Calculated properties

SiO₂/Si₀.₇₅Ge₀.₂₅(001) interface with the Si₀.₇₅Ge₀.₂₅ strained to Si, Si dangling bond (backed by two Si and one Ge, a centre of the Pb family) near the interface, d_int = 0.9 Å (in Si₀.₇₅Ge₀.₂₅, from interface #1) by TASK (remark: one site in one model; the same calculation in HSE06 failed its lab check on Si and SiC) → (0/-1) charge transition level above the VBM of Si₀.₇₅Ge₀.₂₅ 0.33 eV